Calculated properties

Q: What does r²SCAN give for the (010) surface of BaSr4Ca8 (C2/m) (8.5 Å film)?
A: The electronic density of states near the Fermi level (within about 0.2 eV) is 1.165 states/eV per atom.

Task: estimate the vdW-DF3-opt2 result for the SrCa2Al (110) surface (No. 123) (d_slab = 5.3 Å).
Answer: electronic density of states near the Fermi level (within about 0.2 eV) 1.077 states/eV per atom

Task: estimate the GGA-PBEsol result for a (101)-oriented slab of Ca2LaAu2 (ca. 8 Å thick, in the ordered crystal's own setting, outermost Ca sites occupied by Ba).
Answer: electronic density of states near the Fermi level (within about 0.2 eV) 0.943 states/eV per atom

Q: What does HSE give for the Zr2TaRh (110) surface (No. 123) (d_slab = 7.0 Å)?
A: The electronic density of states near the Fermi level (within about 0.2 eV) is 0.971 states/eV per atom.

Q: What does GGA-PBEsol give for the Ti5MnPt6 (001) surface (No. 71) (d_slab = 11.8 Å)?
A: The electronic density of states near the Fermi level (within about 0.2 eV) is 1.127 states/eV per atom, the spin polarisation in the vicinity of the Fermi level is 0.68 % and the largest local spin magnetic moment μ_spin is 2.468 Bohr magnetons.

Q: What does HSE12 give for Ca3Al2Si2 (No. 71)?
A: The electronic density of states near the Fermi level (within about 0.2 eV) is 0.203 states/eV per atom.

Task: estimate the HSE result for the Ni3Ag3Sn2 (11-20) surface (No. 166) (d_slab = 8.7 Å).
Answer: electronic density of states near the Fermi level (within about 0.2 eV) 0.285 states/eV per atom

Q: What does GGA-PBEsol give for the Ti5MoRu4 (101) surface (No. 123) (d_slab = 12.0 Å)?
A: The electronic density of states near the Fermi level (within about 0.2 eV) is 0.626 states/eV per atom.

Task: estimate the r²SCAN result for the ordered Zr0.5Ti1.5VC3 (110) surface (No. 12) (d_slab = 8.7 Å).
Answer: electronic density of states near the Fermi level (within about 0.2 eV) 0.350 states/eV per atom

Q: What does optB88-vdW give for the (11-20) surface of RhCoNiAl3 (P3m1) (4.1 Å film)?
A: The electronic density of states near the Fermi level (within about 0.2 eV) is 0.686 states/eV per atom and the largest local spin magnetic moment μ_spin is 0.000 Bohr magnetons.

Q: What does BEEF-vdW give for the (110) surface of Hf5TaFe4 (P4/mmm) (8.8 Å film)?
A: The electronic density of states near the Fermi level (within about 0.2 eV) is 0.926 states/eV per atom.

Q: What does rev-vdW-DF2+SOC give for a (001) film of VCuAl (about 8 Å thick)?
A: The electronic density of states near the Fermi level (within about 0.2 eV) is 0.604 states/eV per atom.

Task: estimate the r²SCAN result for the CoNi2Au3Sn6 (100) surface (No. 12) (d_slab = 12.7 Å).
Answer: electronic density of states near the Fermi level (within about 0.2 eV) 0.573 states/eV per atom

Q: What does MS0 give for Nb2Co2In (No. 127)?
A: The electronic density of states near the Fermi level (within about 0.2 eV) is 0.724 states/eV per atom.

Q: What does DFT-LDA give for the PtNi2Cu5 (100) surface (No. 139) (d_slab = 9.0 Å) (remark: doubtful)?
A: The electronic density of states near the Fermi level (within about 0.2 eV) is 1.123 states/eV per atom.

Q: What does GGA-PBEsol give for Rh5Ni (No. 123)?
A: The electronic density of states near the Fermi level (within about 0.2 eV) is 1.468 states/eV per atom, the G_VRH is 156.1 GPa, the VRH-averaged elastic modulus E is 395.9 GPa, the C11 is 507.6 GPa, the C12 is 141.1 GPa and the C13 is 213.3 GPa.